SiO2(101) (α-cristobalite, 4.9 single silanols/nm²), band of the Si-O stretch of OH bonded to Si (mixed with the motion of the slab's own bonds; the higher in wavenumber of 2 such; 2 modes per cell) at the reacting site after the step O-SiMe3* + SiCl4 → O-SiCl3* + SiMe3Cl (earlier: SiMe3(NMe2) binds at O-H and loses NMe2 as HNMe2), cell area 1.6 nm²
functional: PBEsol
remark: not checked against measurements; the product may have lower forms
infrared intensity (per cell, field normal to the surface): 4.3 km/mol

β-Si3N4(0001) with 6.0 NH2/nm² and 6.0 NH/nm², band of the wag of NH2 bonded to Hf and Si (the lower in wavenumber of 2 such; one mode per cell) at the reacting site after the step N-H* + N-Hf(NH2)3* → (N)2Hf(NH2)2* + NH3 (earlier: HfCl4 binds at N-H and loses Cl as HCl, then NH3 replaces the grafted group's Cl with NH2, releasing HCl (three times)), cell area 1.5 nm²
functional: PBEsol
remark: not checked against measurements; the product may have lower forms; less sure, as it couples to atoms that were held; rough, from few k-points
infrared intensity (per cell, summed over both in-plane directions): 78 km/mol

OH-terminated amorphous InGaZnO4 (6.9 OH nm⁻²), band of the O-H stretch of hydrogen-bonded OH bonded to Ga and In (one mode per cell) at the reacting site after the step O-AlCl2* + H2O → O-AlCl(OH)* + HCl (earlier: AlCl3 monomer binds at O-H and loses Cl as HCl), cell area 1.2 nm²
functional: PBEsol
remark: not checked against measurements; one small patch, and a learned potential made the glass; the product may have lower forms
infrared intensity (per cell, field normal to the surface): 16 km/mol

bare ruthenium (0001) substrate, band of the skeletal bend at C bonded to O, Ru and W (mixed with the skeletal bend at W bonded to four C and four Ru; the lower in wavenumber of 2 such; one mode per cell) at the reacting site after the step W(CO)5* → W(CO)4* + CO* (earlier: W(CO)6 dissociates at its bond to CO), cell area 1.0 nm²
functional: rev-vdW-DF2
remark: not checked against measurements; the product may have lower forms
infrared intensity (per cell, field normal to the surface): 0.1 km/mol

H-terminated Si(100)-(2×1) (one H per dimer atom), band of the bend of SiH bonded to three Si (8 modes per cell) at the reacting site before the step Si-H* + Hf(OMe)4 → Si-Hf(OMe)3* + MeOH, cell area 1.2 nm²
functional: r2SCAN+rVV10
remark: not checked against measurements
infrared intensity (per cell, field normal to the surface): 0.9 km/mol

bare Ir(111), band of the symmetric C-H stretch of CH3 bonded to Ga (2 modes per cell) at the reacting site after the step GaMe3 → GaMe2* + Me*, 1.0 nm² cell
functional: rev-vdW-DF2
remark: not checked against measurements; the product may have lower forms
infrared intensity (per cell, field normal to the surface): 8.4 km/mol

bare molybdenum (110) substrate, band of the rock of CH3 bonded to Al and Mo (the higher in wavenumber of 2 such; one mode per cell) at the reacting site after the step AlMe3 → AlMe2* + Me*, cell area 1.1 nm²
functional: PBEsol
remark: not checked against measurements; the product may have lower forms
infrared intensity (per cell, field normal to the surface): 0.4 km/mol